{"compound": "trigonal CoScCs2Br6", "space_group": "P-3m1", "method": "MACE-MPA-0+D3(BJ) (machine-learned potential)", "lowest optical phonon at the zone centre (negative if imaginary) [cm⁻¹]": 28.08}
{"compound": "monoclinic Sc5Y3N8", "space_group": "Pm", "system": "neutral scandium monovacancy (site 1 of 5), 32-atom supercell, referenced to the pure elements", "method": "SevenNet-0 (machine-learned potential)", "formation energy [eV]": 8.34}
{"compound": "Hf2V3Fe", "space_group": "R-3m", "system": "neutral Hf-on-Fe antisite, 24-atom cell, from the pure elements", "method": "r2SCAN-L", "formation energy [eV]": 2.16}
{"compound": "orthorhombic Ag4Pt7IrZr4", "space_group": "Immm", "system": "middle dopant–dopant configuration", "method": "HSE06 hybrid DFT", "density of states within about 0.4 eV of the Fermi level [states/eV per atom]": 0.309}
{"compound": "Ba4PdCuZn2", "space_group": "P-6m2", "method": "GGA-PBEsol", "bulk modulus [GPa]": 18}
{"compound": "monoclinic In2Bi2Sb2Te9", "space_group": "C2/m", "system": "2D sheet, 1L", "method": "r2SCAN+D3(BJ)", "mean distance to the nearest neighbour [Å]": 2.974, "height between the outermost atoms [Å]": 7.433, "lattice constant a [Å]": 4.289, "lattice constant b [Å]": 22.31}
{"compound": "ScSbO4", "space_group": "P21/c", "system": "(001) surface, 5.3 Å film", "method": "HSE06 hybrid DFT", "computed band gap [eV]": 3.97}
{"compound": "orthorhombic AgPtLa2Mg4", "space_group": "Amm2", "system": "(110) surface, thickness t = 5.8 Å", "method": "HSEsol", "computed band gap [eV]": 0.00}
{"compound": "Ga5As3Sb2", "space_group": "I-4m2", "system": "(100) surface, 6.2 Å film", "method": "r2SCAN meta-GGA", "ionization potential [eV]": 4.88}
{"compound": "tetragonal ReFeSr2O6", "space_group": "I4/m", "system": "(100) surface, thickness t = 8.3 Å", "method": "r2SCAN meta-GGA", "remark": "doubtful", "ionization potential [eV]": 4.09}
{"compound": "orthorhombic Sn2VTi5O2", "space_group": "Amm2", "method": "PET-OMat-S (machine-learned potential)", "remark": "doubtful: it relaxed to a cell whose proportions differ from the given one's by over 8%", "volume [Å³/atom]": 15.1}
{"compound": "monoclinic BeSnPbSe3", "space_group": "P21/m", "method": "GGA-PBEsol", "formation energy [eV/atom]": -0.49}
{"compound": "Cu2ZnGeTe4", "space_group": "I-4", "system": "Zr substituting for Cu (site 2 of 2), 1 in 8", "method": "MACE-MPA-0 (machine-learned potential)", "substitution energy [eV]": -0.18}
{"compound": "orthorhombic Si3C", "space_group": "Cmcm", "system": "neutral oxygen interstitial, 32-atom simulation cell, C-rich chemical potentials", "method": "r2SCAN meta-GGA", "formation energy [eV]": -3.13}
{"compound": "tetragonal Mo3Ta4", "space_group": "I4/mmm", "method": "r2SCAN meta-GGA", "density of states within about 0.4 eV of the Fermi level [states/eV per atom]": 0.866}
{"compound": "Ni2Pt7", "system": "film with its surfaces parallel to the (11-20) planes, ~7 Å slab cut parallel to {211} of the cubic parent structure, with Pd occupying the outermost Pt sites", "method": "DFT-LDA", "magnetic moment [μB/atom]": 0.34}
{"compound": "tetragonal GaPt6Y", "space_group": "P4/mmm", "system": "copper dopant on a platinum site (next to 2 Ga, 8 Pt and 2 Y), substituted fraction x = 1/24", "method": "r2SCAN+SOC", "remark": "doubtful: it includes the strain energy of another functional's geometry", "substitution energy [eV]": 0.26}
{"compound": "ThCr2Si2-type Rh2BaAs2", "system": "(101) surface, thickness t = 7.7 Å", "method": "WC", "work function [eV]": 3.40}
{"compound": "In4GaAl3Sb8", "space_group": "R3m", "method": "r2SCAN meta-GGA", "computed widest gap near the Fermi level [eV]": 0.365, "computed gap between filled and empty levels [eV]": 0.365}
{"compound": "trigonal InScN2", "space_group": "P3m1", "system": "(11-20) surface, thickness t = 7.1 Å", "method": "r2SCAN+D3(BJ)-ATM", "remark": "doubtful: it includes the strain energy of another functional's geometry", "surface energy [J/m2]": 1.75}
{"compound": "FeCo4Pd5PtCu", "space_group": "Pm", "method": "MACE-MPA-0 (machine-learned potential)", "transverse speed of sound in a polycrystal [km/s]": 2.717, "elastic Debye temperature [K]": 378.4}
{"compound": "tetragonal Ir4BaGe6", "space_group": "I-42m", "system": "(001) surface, thickness t = 13.4 Å", "method": "GGA-PBEsol", "work function [eV]": 4.07}
{"compound": "hexagonal AgF", "space_group": "P63/mmc", "system": "(10-10) surface, thickness t = 5.3 Å", "method": "HSE06 hybrid DFT", "remark": "doubtful: the cell's symmetry or starting geometry may have kept it from a lower structure", "computed smallest direct gap [eV]": 1.431, "expt.": "bulk AgF (Fm-3m): smallest direct gap 4.63 eV (single crystal, direct transition at zone centre)"}
{"compound": "cubic Y2O3", "space_group": "Ia-3", "system": "Sn substituting for Y (site 1 of 2), 1 in 16", "method": "HSE06 hybrid DFT", "remark": "doubtful: it includes the strain energy of another functional's geometry", "substitution energy [eV]": 7.09}
{"compound": "hexagonal CuCo5", "space_group": "P-6m2", "system": "(11-20) surface, thickness t = 3.7 Å", "method": "GGA-PBEsol", "density of states within about 0.2 eV of the Fermi level [states/eV per atom]": 1.188, "largest spin moment on one atom [μB]": 1.901}
{"compound": "Ba3Au3Ag2", "space_group": "Cmcm", "method": "HSE06 hybrid DFT", "computed band gap [eV]": 0.00}
{"compound": "InGa4As2Sb3", "space_group": "I-4m2", "system": "(100) surface, 4.3 Å film", "method": "MACE-MPA-0 (machine-learned potential)", "surface energy [J/m2]": 0.39}
{"compound": "CaLaCuTe3", "space_group": "P21/m", "method": "r2SCAN+rVV10", "volume [Å³/atom]": 31.4}
{"compound": "trigonal ZrHf2C2N", "space_group": "P-3m1", "system": "(10-10) surface, thickness t = 11.3 Å", "method": "r2SCAN+SOC", "work function [eV]": 4.47}
{"compound": "rhombohedral AlRu4Ta3", "space_group": "R-3m", "system": "(11-20) surface, thickness t = 10.9 Å", "method": "GGA-PBEsol", "computed band gap [eV]": 0.00}
{"compound": "cubic CaSiO3 perovskite", "method": "HISS", "computed widest gap near the Fermi level [eV]": 7.324, "computed gap between filled and empty levels [eV]": 7.324}
{"compound": "SrAuBiSe3", "space_group": "P21/m", "system": "(010) surface, 12.2 Å film", "method": "GGA-PBEsol", "computed band gap [eV]": 1.05}